First-principles data

compound & case & theory & remark & quadrupole coupling eQVzz/h of ¹⁴N [MHz] \\
\hline
wurtzite aluminum nitride & Ti$_{Al}$–Li$_{Al}$ center, charge 0, spin 1/2, about Cs symmetry, nucleus: N with 3 Al at 1.82 to 1.84 Å and 1 Li at 1.94 Å, 3.33 Å from the atom with the most spin, mean of 2 alike & DD-PBE0 on HSE06 geometries & the sign means little, as η is near 1 & -0.53 \\